We ran DFT (PBE) on ordered Na₀.₅Li₀.₅AlS₂ (P3m1, No. 156) (periodic 3/3 multilayer) and found that its atomic volume is 22.0 A^3/atom.

When ordered HfTa₀.₅Nb₀.₅CN (R3m, No. 160) (periodic 2/2 multilayer) is calculated with DFT (PBE), the atomic volume is 11.5 A^3/atom.

We ran PBE+D2 on CoPd (P6̄m2, No. 187) and found that its atomic volume is 12.9 A^3/atom.

When HfSn₃Se₄S₄ (R3̄m, No. 166) (periodic 2/2 multilayer) is calculated with MACE-MPA-0 (machine-learned potential), the atomic volume is 26.0 A^3/atom.